Simulation summary

DD-r²SCAN run on 3C-carborundum [F-43m], C vacancy paired with N at the C position, in its lowest form at each charge (remark: not checked against measurements) finished: (+1/0) thermodynamic transition level above the valence band edge = 1.99 eV, pressure dependence of the (+1/0) level above EV, d(ET − EV)/dP = 15 meV/GPa, pressure derivative of the (+1/0) level depth below the conduction-band minimum = -17 meV/GPa
HSE06 on r²SCAN geometries run on extra Ca atom in hydrogenated amorphous silicon carbide (SiC:H) with 42% H, mean over cells' lowest sites (remark: not checked against measurements; the glass is a bond-switching model; a charge between them is left out, as it didn't stay on the guest) finished: (+2/0) thermodynamic transition level above the valence band edge = 1.44 eV
HSE06 run on elemental silicon, Mg on a lattice site (remark: a charge may not be stable; may be too deep) finished: (-1/-2) thermodynamic transition level above the valence band edge = 0.92 eV, (-1/-2) thermodynamic transition level below the conduction band edge = 0.22 eV
r2SCAN run on HfO2 [Pca21], Ta on Hf's site, in its lowest form at each charge (remark: not checked against measurements) finished: (+1/0) thermodynamic transition level above the valence band edge = 3.95 eV, pressure dependence of the (+1/0) level above EV, d(ET − EV)/dP = 10 meV/GPa, pressure derivative of the (+1/0) level depth below the conduction-band minimum = 1 meV/GPa
HSE06 run on cuprite red copper oxide, P at the O position (remark: spin-orbit coupling matters here, and is left out; not checked against measurements) finished: (0/-1) thermodynamic transition level above the valence band edge = 0.70 eV, (0/-1) thermodynamic transition level below the conduction band edge = 1.33 eV
r²SCAN with HSE06 band edges run on Al7BN8 [Cm], Ta on B's site, an ordered alloy (remark: spin-orbit coupling matters here, and is left out; less sure for a partly filled d or f shell; the carriers may be the host's own; a charge may not be stable; the host's gap may be too narrow) finished: (0/-1) thermodynamic transition level above the valence band edge = 4.82 eV, (0/-1) thermodynamic transition level below the conduction band edge = 0.26 eV
DD-RSH-CAM run on sinoite (disilicon dinitride oxide), Ir at the Si position (remark: spin-orbit coupling matters here, and is left out; less sure for a partly filled d or f shell; the host's gap may be too wide) finished: (-2/-3) thermodynamic transition level above the valence band edge = 5.89 eV, (-2/-3) thermodynamic transition level below the conduction band edge = 2.21 eV, (-3/-4) thermodynamic transition level above the valence band edge = 7.09 eV, (-3/-4) thermodynamic transition level below the conduction band edge = 1.02 eV
G₀W₀@r²SCAN + r²SCAN relaxation energies run on rhombohedral aluminium trifluoride, Ge at the Al position (remark: the host's gap may be too narrow; not converged with the cell's size; not checked against measurements) finished: (+1/-1) thermodynamic transition level above the valence band edge = 8.48 eV